Calculated properties

TiAs (P6_3/mmc); r²SCAN; energy of formation: -1.06 eV per atom
ZrWS5 (Pmn21); r2SCAN+rVV10; energy of formation: -1.16 eV per atom
La2Th2Pu (I4/mmm); r2SCAN+rVV10; largest atomic moment: 5.21 μB; magnetisation: 0.00 T; size of the spin polarisation at Fermi level: 0.00 %; lead of parallel spins over the best other order: -106.9 meV per magnetic atom
Mn4Ir2PtGa (Imm2); r²SCAN; shear modulus: 72 GPa; Young's modulus: 188 GPa
BaYNiO4 (Pnma); HSE06 (remark: the magnetic order is undecided); largest atomic moment: 1.61 μB; magnetisation: 0.13 T
Sc2Mo3Si4 (Pnma); r²SCAN; volume: 15.5 Å³ per atom
Na2Ca6Mg3MnIr4O24 (P-1); r²SCAN; bulk modulus: 149 GPa
MgGeBi2 (P-3m1); r2SCAN+rVV10; density: 7.58 g/cm³; energy above competing phases: 82 meV/atom; cohesive energy: 2.79 eV/atom; states at Fermi level: 0.09 per eV per atom
Nb3Ni2Si3 (Cmcm); r²SCAN; bulk modulus: 216 GPa
VCr2C (Cmcm); r²SCAN; bulk modulus: 302 GPa
ScTaN2 (P6_3/mmc); r²SCAN; volume: 10.7 Å³ per atom
MgCrC2O6 (P-1); r2SCAN+U+rVV10; energy of formation: -1.93 eV per atom
Sc3Fe2RuGa9 (P4/mmm); r²SCAN; largest atomic moment: 2.20 μB; magnetisation: 0.00 T; size of the spin polarisation at Fermi level: 0.00 %; lead of parallel spins over the best other order: -121 meV per magnetic atom
MgAgBi (F-43m); r2SCAN+rVV10; volume: 26.1 Å³ per atom
Nb2Fe (P-3m1); r²SCAN; density: 8.48 g/cm³; energy above competing phases: 121 meV/atom; cohesive energy: 5.74 eV/atom; states at Fermi level: 0.95 per eV per atom
FeRu(10-11) surface (P6_3/mmc); r²SCAN; work function: 4.55 eV
Y2CdS4 (I-4m2), (001) surface; r²SCAN; surface energy: 0.60 J/m²
CdAlSiAs3 (I-42d); HSE06; volume: 23.6 Å³ per atom
RuV2O5 (P2/c); r2SCAN+U (remark: the magnetic order is undecided); largest atomic moment: 1.50 μB; lead of parallel spins over the best other order: 1 meV per magnetic atom
Bi2MnHfS6 (P2_1/c); r2SCAN+rVV10; energy of formation: -0.97 eV per atom
BiIn3Te6 (Pnma); r2SCAN+rVV10; volume: 35.7 Å³ per atom
(C6H16O3N2)Cl2·H2O (P1); r2SCAN+rVV10; density: 1.49 g/cm³; energy above competing phases: 107 meV/atom; cohesive energy: 4.08 eV/atom
YZr2Te3 (Imm2); r2SCAN+rVV10; density: 7.08 g/cm³; energy above competing phases: 64 meV/atom; cohesive energy: 5.17 eV/atom; states at Fermi level: 0.38 per eV per atom
ZrTi2C (R-3m); r²SCAN; density: 5.27 g/cm³; energy above competing phases: 51 meV/atom; cohesive energy: 6.18 eV/atom; states at Fermi level: 0.58 per eV per atom
LaAlZrO5 (P2_1/c); r²SCAN; volume: 13.4 Å³ per atom
Cs2ErInBr4Cl2 (P2_1/c); HSE06 (remark: 4f levels left out); calculated least direct gap: 4.07 eV; calculated band gap with spin-orbit coupling: 3.95 eV
MnFeF6 (C2/c); r2SCAN+U; volume: 12.6 Å³ per atom
Cu3VS3 (P4_2/mnm); r2SCAN+rVV10; calculated band gap: 0.00 eV
MnIrB (Pm); r²SCAN; density: 12.38 g/cm³; energy above competing phases: 61 meV/atom; cohesive energy: 5.90 eV/atom; states at Fermi level: 0.34 per eV per atom
Hf2Ta4VW6 (R-3m); r²SCAN; net moment: 0.00 μB per atom
MoS3 (P-1); r2SCAN+rVV10; energy of formation: -0.46 eV per atom [observed: MoS3 (phase not stated): formation enthalpy -61.2 kcal/mol (298 K)]
Cs2NaInBi2 (Ibam); HSE06; calculated band gap: 0.71 eV